Simulation summary

formula; symmetry; case; functional; mean distance from S to 3 Si neighbours (for the defect's S) [Å]
4H-SiC; P63mc; S substitutional on C neighboring a Ti substitutional on Si (S_C–Ti_Si), 4H polytype, +1 charge state, Cs symmetry close to C_3v; HSE06 at r2SCAN's lattice; 2.174